First-principles data

Q: What does r2SCAN give for the vacancy-H pair (V_La–H_i) in hexagonal La2O3 (charge -2) (remark: such values missed their lab check, which had only other elements)?
A: The initial-state La 3d binding-energy shift from the perfect crystal (mean over 3 atoms 3.5 Å from the defect's centre) is -0.08 eV, the initial-state La 3d binding-energy shift from the perfect crystal (one atom 3.6 Å from the defect's centre) is -0.07 eV, the initial-state La 3d binding-energy shift from the perfect crystal (one atom 4.0 Å from the defect's centre) is 0.00 eV and the initial-state La 3d binding-energy shift from the perfect crystal (one atom 5.4 Å from the defect's centre) is -0.44 eV.